With r2SCAN+rVV10 on rev-vdW-DF2 geometries, we obtain for an ordered monolayer of the thiol C11H24S (R-SH → RS* + H*, R = undecyl, H* on a surface anion) on uncoated rutile-phase SnO<sub>2</sub>(110) (areal density 2.33 nm⁻², 1-molecule supercell) (remark: not checked against measurements; sensitive to the slab's thickness) a grafting energy per molecule from the vapour onto the ungrafted surface (favourable when negative) of -3.04 eV.

Calculations on an ordered monolayer of the alcohol C8H18O (R-OH → RO* + ½ H2, R = octyl) on clean Cu(100) (areal density 4.51 nm⁻², 2-molecule supercell) with optB88-vdW on rev-vdW-DF2 geometries (remark: not checked against measurements) yield a grafting energy per molecule from the vapour onto the ungrafted surface (favourable when negative) of -1.34 eV.

With r2SCAN+rVV10 on rev-vdW-DF2 geometries, we obtain for an ordered monolayer of the thiol C11H22S (R-SH → RS* + ½ H2, R = undec-10-enyl) on bare Al(111) (4.84 molecules per nm², 1 per cell) (remark: not checked against measurements; a thicker slab binds a little more weakly) a grafting energy per molecule from the vapour onto the ungrafted surface (favourable when negative) of -1.89 eV.

With BEEF-vdW on rev-vdW-DF2 geometries, we obtain for an ordered monolayer of the carboxylic acid C13H23F3O2 (R-COOH → RCOO* + H*, R = 12,12,12-trifluorododecyl, H* on a surface anion) on uncoated rutile-phase TiO<sub>2</sub>(110) (areal density 2.61 nm⁻², 1-molecule supercell) (remark: not checked against measurements; sensitive to the slab's thickness) a grafting energy per molecule from the vapour onto the ungrafted surface (favourable when negative) of -2.08 eV.

With rev-vdW-DF2, we obtain for an ordered monolayer of the carboxylic acid C12H24O3 (R-COOH → RCOO* + H*, R = 11-hydroxyundecyl, H* on a surface anion) on unpassivated (10-10) face of wurtzite ZnO (areal density 4.47 nm⁻², 3-molecule supercell) (remark: not checked against measurements) a grafting energy per molecule from the vapour onto the ungrafted surface (favourable when negative) of -2.90 eV and a SAM formation energy per area vs the unfunctionalized surface and gas-phase precursor (favorable when negative) of -13.0 eV/nm².

Calculations on an ordered monolayer of the sulfonic acid C12H26O3S (R-SO3H → RSO3* + H*, R = dodecyl, H* on a surface anion) on clean β-Ga<sub>2</sub>O<sub>3</sub> (010) surface (areal density 1.46 nm⁻², 1-molecule supercell) with rev-vdW-DF2 (remark: not checked against measurements; the uncoated surface has a lower, rebuilt form) yield a grafting energy per molecule from the vapour onto the ungrafted surface (favourable when negative) of -4.16 eV and a SAM formation energy per area vs the unfunctionalized surface and gas-phase precursor (favorable when negative) of -6.0 eV/nm².

Calculations on an ordered monolayer of the amine C18H39N (R-NH2 → RNH2*, R = octadecyl) on bare WC(0001), ending in W (3.9 molecules per nm², 2 per cell) with r2SCAN+rVV10 on rev-vdW-DF2 geometries (remark: not checked against measurements) yield a grafting energy per molecule from the vapour onto the ungrafted surface (favourable when negative) of -2.72 eV and a bare-surface work function Φ<sub>0</sub> of 5.15 eV.

Calculations on an ordered monolayer of the carboxylic acid C12H24O2 (R-COOH → RCOO* + H*, R = undecyl, H* on a surface anion) on bare AlN(10-10) surface (areal density 4.32 nm⁻², 2-molecule supercell) with optB88-vdW on rev-vdW-DF2 geometries (remark: not checked against measurements) yield a grafting energy per molecule from the vapour onto the ungrafted surface (favourable when negative) of -5.27 eV.

Calculations on an ordered monolayer of the amine C6H7N (R-NH2 → RNH2*, R = phenyl) on bare Ni(111) (3.21 molecules per nm², 1 per cell) with optB88-vdW on rev-vdW-DF2 geometries (remark: not checked against measurements) yield a grafting energy per molecule from the vapour onto the ungrafted surface (favourable when negative) of -1.29 eV.

With BEEF-vdW on rev-vdW-DF2 geometries, we obtain for an ordered monolayer of the thiol C6H5F9S (R-SH → RS* + ½ H2, R = 1H,1H,2H,2H-perfluorohexyl) on clean Rh(111) (areal density 3.22 nm⁻², 2-molecule supercell) (remark: not checked against measurements) a grafting energy per molecule from the vapour onto the ungrafted surface (favourable when negative) of -2.03 eV and a bare-surface work function Φ<sub>0</sub> of 5.36 eV.

With rev-vdW-DF2, we obtain for an ordered monolayer of the amine C6H7N (R-NH2 → RNH2*, R = phenyl) on clean Ta(110) (areal density 3.72 nm⁻², 2-molecule supercell) (remark: not checked against measurements; a ring has leant over, and binds through its carbons) a grafting energy per molecule from the vapour onto the ungrafted surface (favourable when negative) of -1.72 eV and a SAM formation energy per area vs the unfunctionalized surface and gas-phase precursor (favorable when negative) of -6.4 eV/nm².

Calculations on an ordered monolayer of the phosphonic acid C8H19O3P (R-PO(OH)2 → RPO3H* + H*, R = octyl, H* on a surface anion) on bare hexagonal La<sub>2</sub>O<sub>3</sub>(0001) (areal density 3.74 nm⁻², 2-molecule supercell) with optB88-vdW on rev-vdW-DF2 geometries (remark: not checked against measurements; protons moved, so the layer isn't quite the equation's product; includes a rearrangement of the surface) yield a grafting energy per molecule from the vapour onto the ungrafted surface (favourable when negative) of -4.49 eV.